Simulation summary

r²SCAN+SOC run on Na2Rh2GeSe6 (C2/m, #12) finished: SOC-induced valence-band spin splitting = 0.00 meV, spin-splitting parameter α of the valence band = 0.00 eV Å, spin-orbit-induced spin splitting in the conduction band = 0.00 meV, conduction-band spin-splitting constant α = 0.00 eV Å
r²SCAN run on Ca2Pd3CuAl4 (P-4m2, #115) finished: real part of the dielectric constant at a wavelength of 633 nm = -13, ε_2 at 633 nm = 9.2
r²SCAN run on La3Mg2TaO9 (P21/c) finished: m_h* (∥ b) = 1.0 m0, hole eff. mass (6° from a) = 21 m0
r²SCAN+rVV10 run on Cs2SrPaSe4 (P2/m, #10) finished: electron effective mass along the b axis = 2.8 m0, conduction-band effective mass at 5° from [101] = 2.8 m0, conduction-band effective mass at 3° from [10−1] = 10 m0
r²SCAN run on ScNbO4 (C2/c) finished: energy separation between the two highest valence bands = 0.10 eV
r²SCAN+rVV10 run on C26H36NiO4P2 (P-1, #2) finished: effective hole mass 14° away from the [1−1−1] direction = 8.1 m0, effective hole mass 8° away from the [1−11] direction = 16 m0, effective hole mass 16° away from the [110] direction = 48 m0
r²SCAN+rVV10 run on H (P63/mmc, #194) finished: conduction-band effective mass = 0.79 m0
r²SCAN+rVV10 run on InRh4Te8 (F-43m, #216) finished: distance between the nearest rhodium and tellurium atoms = 2.63 Å, distance between the nearest indium and tellurium atoms = 2.78 Å